DFT results

Within r2SCAN+rVV10, monoclinic MoRuNi(010) surface [P2_1/m] (slab thickness = 6.3 Å) is found to have a density of states within about 0.2 eV of the Fermi level of 1.232 states/eV per atom.
Within DFT (r2SCAN), a substitutional Ni impurity at the Cr site in cubic WCrMn4 [F-43m] (1 of 4 replaced) is found to have a density of states within about 0.4 eV of the Fermi level of 1.172 states/eV per atom.
A substitutional Al impurity at the Ge site (next to 1 Ge and 3 P) in monoclinic Ge3AsP2 [C2/m] (1 of 18 replaced) was studied in HSE06+D3(BJ), where its computed widest gap near the Fermi level equals 0.886 eV and its computed gap between filled and empty levels equals 0.000 eV.
Within PBEsol+DMFT, Cr substituting for Sn in L12 Pd3Sn [Pm-3m] (1 in 8) is found to have a largest lasting moment of a d shell in the paramagnet of 4.362 μB and a largest instantaneous moment of a d shell of 4.447 μB.
Within hybrid DFT (HSE06), trigonal Ga2Al4P3As3 [P3m1] is found to have a computed widest gap near the Fermi level of 1.963 eV and a computed gap between filled and empty levels of 1.963 eV.
Within DFT (r2SCAN), a neutral Ta-on-Mo antisite defect (site 1 of 5) in rhombohedral Ta3Mo5 [R3m] (supercell of 32 atoms) is found to have a density of states within about 0.4 eV of the Fermi level of 0.584 states/eV per atom.
zinc-blende AlP was studied in optB86b-vdW, where its computed widest gap near the Fermi level equals 1.604 eV and its computed gap between filled and empty levels equals 1.604 eV. Experiment gives it a band gap of 2.43 eV (zincblende, 300 K, indirect).
Within hybrid DFT (HSE06), a substitutional Bi impurity at the Nb site in hexagonal Nb3Te4 [P6_3/m] (1 of 12 replaced) is found to have a density of states within about 0.4 eV of the Fermi level of 0.292 states/eV per atom.
monoclinic Sn2GeSe4 [C2/m] was studied in DFT (r2SCAN), where its volume equals 26.1 Å³ per atom.
Within DFT (PBEsol), orthorhombic RuNiAl(001) surface [Cmcm] (slab thickness = 9.4 Å) is found to have a work function of 4.75 eV.
A neutral O interstitial in monoclinic CaSb3 [C2/m] (32-atom supercell, Sb-rich conditions) was studied in MACE-MPA-0 (machine-learned potential), where its formation energy equals -2.56 eV.
Mg2SiGeO6 [C2/m] was studied in hybrid DFT (HSE06), where its lattice constant a equals 9.209 Å, its lattice constant b equals 2.743 Å, its lattice constant c equals 6.787 Å, its density equals 4.755 g/cm³, its mean distance to the nearest neighbour equals 1.866 Å and its β of the conventional cell equals 91.50 °.
Within r2SCAN+SOC, a substitutional Sb impurity at the Ir site (site 1 of 2) in orthorhombic Ir2Si [Pnma] (1 of 16 replaced) is found to have a density of states within about 0.4 eV of the Fermi level of 0.450 states/eV per atom.
stannite Cu2FeSnS4(100) surface (slab thickness = 5.4 Å) was studied in hybrid DFT (HSE06) (remark: not the ground state), where its computed band gap equals 0.00 eV. As measured, bulk Cu2FeSnS4 (I-42m) has an optical gap of 1.33 eV (powder, solvothermal spheres 0.4-0.6 um, approximate value).
tetragonal ScZrSi [P4/nmm] was studied in vdW-DF3-opt2, where its density of states within about 0.4 eV of the Fermi level equals 0.810 states/eV per atom.
A neutral S-on-Ga antisite defect (next to 1 In and 3 S) in trigonal In6Ga2Se7S [P3m1] (supercell of 48 atoms) was studied in r2SCAN+D3(BJ), where its mean outward shift of the defect site's first shell of neighbours equals 0.302 Å and its largest shift of a host atom equals 0.624 Å.
B substituting for Al in AlSb [F-43m] (1 in 27) was studied in DFT (r2SCAN), where its substitution energy equals 2.23 eV.
Within DFT (r2SCAN), the neutral Ra vacancy in tetragonal Li2RaGeSe4 [I-42m] (supercell of 32 atoms) is found to have a largest spin moment on one atom of 0.127 μB.
A sheet of RaGa2Br6 [R3] (1 layer) was studied in PET-MAD-S 1.6+D3(BJ) (machine-learned potential), where its cleavage energy equals 0.20 J/m².
orthorhombic ordered PtGe0.5Sn0.5 [Pmmn] was studied in DFT (r2SCAN), where its density of states within about 0.4 eV of the Fermi level equals 0.367 states/eV per atom.
Zr3Ta2Ge3 [P63/mcm] was studied in DFT (PBEsol), where its density of states within about 0.4 eV of the Fermi level equals 0.595 states/eV per atom.
The (110) surface of Ta2MnRu [P4/mmm] (8.7 Å film) was studied in optPBE-vdW (remark: doubtful: it includes the strain energy of another functional's geometry), where its surface energy equals 2.45 J/m².
Within r2SCAN+SOC, tetragonal ZrTa5Nb4(101) surface [P4/mmm] (slab thickness = 9.7 Å) (remark: doubtful: it includes the strain energy of another functional's geometry) is found to have a surface energy of 2.40 J/m².
Ta substituting for Ba in cubic BaFeO3 [Pm-3m] (1 in 8) was studied in DFT (r2SCAN) (remark: doubtful: it includes the strain energy of another functional's geometry), where its substitution energy equals 0.10 eV.
Within hybrid DFT (HSE06), a substitutional Ta impurity at the Sc site in tetragonal ScNi2Al2 [P4/nmm] (1 of 8 replaced) (remark: doubtful: it includes the strain energy of another functional's geometry) is found to have a substitution energy of 1.62 eV.
Within DFT (PBEsol), a neutral Al-on-Cu antisite defect (11-fold site) in hexagonal TiCu3Al2 [P6_3/mmc] (supercell of 48 atoms) is found to have a density of states within about 0.4 eV of the Fermi level of 0.457 states/eV per atom.
The neutral Rh vacancy in tetragonal RuRh2Co [P4/mmm] (supercell size: 32 atoms, reference: pure elements) was studied in DFT (PBEsol), where its formation energy equals 2.61 eV.
rhombohedral FePt2Au [R-3m] was studied in hybrid DFT (HSE06), where its computed band gap equals 0.00 eV.
Within HSE06+D3(BJ), a 2D sheet of monoclinic PtSe4 [P2_1/c] (1 monolayer) is found to have an ionization energy of 5.30 eV.
Within DFT (r2SCAN), Ge substituting for Al in Pd3Al [I4/mcm] (1 in 8) is found to have a substitution energy of 0.88 eV.
tetragonal PtNi2CuAl2 [P4mm] was studied in DFT (PBEsol) (remark: without LO-TO splitting), where its highest zone-center phonon equals 346 cm⁻¹.
Within DFT (r2SCAN), a substitutional vanadium impurity at the Si site in beta-SiC (1 of 27 replaced) is found to have a substitution energy of 2.18 eV.